{"compound": "BaAg2Ge3", "space_group": "P6/mmm, hexagonal", "method": "DFT-LDA", "volume [Å³/atom]": 21.2}